Calculated properties

| Formula | Symmetry | System | Functional | Remark | Result |
|---|---|---|---|---|---|
| TaMo₃S₄Te₄ | Pm | I_{Te} defect (site 3 of 4), 1 in 8 | r²SCAN | doubtful: it includes the strain energy of another functional's geometry | substitutional energy -0.24 eV |
| RbBrCl₂ | P6₃/mmc | neutral Krᵢ defect, 32-atom cell | r²SCAN | - | max. displacement of host atoms 2.296 Å |
| double perovskite Cs₂NaSbCl₆ | - | neutral V_{Sb} defect, 40-atom cell | DD-r2SCANH | - | calculated widest DOS gap near the Fermi level EF 3.056 eV; calculated electronic gap between occupied and empty levels 2.217 eV; total magnetic moment per cell 1 Bohr magnetons; maximum site-projected spin moment 0.263 Bohr magnetons |
| In₂Ga₃As₂Sb₃(100) slab | Imm2 | 8.6 Å film | HSE | - | calculated band-gap energy 1.00 eV |